Simulation summary

InGa2Al2As5 [Cm] (-1% biaxial strain in the (001) plane) was studied in r2SCAN+D3(BJ), where its electron effective mass equals 0.09 m_e.

Within HSE06@PBE, InGa2AlP4 [Pm] (under biaxial strain of +1.5% in the (010) plane, other dimensions fixed) is found to have a theoretical smallest direct gap of 1.632 eV.

Within PBE+D3, InGa2N3 [Cm] is found to have a theoretical smallest direct gap of 0.731 eV.

Within WC, HfGeO4 [Cmmm] is found to have an electron effective mass of 0.32 m_e.

In experiments on unstrained CsH2PO4 (P21/m), the refractive index is 1.524 (at 589 nm, greatest principal value, optical microscopy). CsH2PO4 [P2_1/m] (uniaxial strain ∥ [001]: -4.5%, transverse dimensions constant) was studied in GGA-PBEsol, where its lowest optical phonon at the zone centre (negative if imaginary) equals -373.2 cm⁻¹, its mean electronic relative permittivity equals 2.518 and its long-wavelength refractive index (mean over directions) equals 1.587.

Within GGA-PBE, Mg2Zn5S6Se [R3m] is found to have a density of 3.576 g/cm³, a mean distance to the nearest neighbour of 2.385 Å, a lattice constant a of 3.922 Å, a lattice constant c of 67.65 Å and a mean distance from the Mg site to its 4 nearest neighbours of 2.464 Å.

CsI [Fm-3m] (+1% biaxial strain in the (111) plane) was studied in GGA-PBE, where its energy relative to the unstrained cell equals 0.406 meV/atom and its mean in-plane stress, positive in tension equals 0.106 GPa.

HfVSi4 [Amm2] (on the lattice of HfTiSi4) was studied in GGA-PBE, where its mean distance to the nearest neighbour equals 2.543 Å and its mean distance from the V site to its 10 nearest neighbours equals 2.654 Å.

Within PET-OMat-S (machine-learned potential), CoIr2Si6 [P-3m1] is found to have a volume of 15 Å³/atom.

Measurements on InSb (F-43m) find a density of 5.775 g/cm³ (cubic, 300 K). zinc-blende InSb [F-43m] was studied in GGA-PBEsol (remark: doubtful), where its density equals 5.733 g/cm³.

InTaO2S2 [Cmmm] was studied in AM05 (remark: doubtful), where its density of states within about 0.2 eV of the Fermi level equals 0.182 states/eV per atom.

HfSnO4 [Cmmm] was studied in GW (G₀W₀@PBE), where its theoretical band gap equals 4.0 eV.